Q: What does GGA-PBEsol give for KNaS2O5 [P21/m]?
A: The mean separation ⟨d⟩ between sodium and its 7 closest neighbors is 2.683 Å.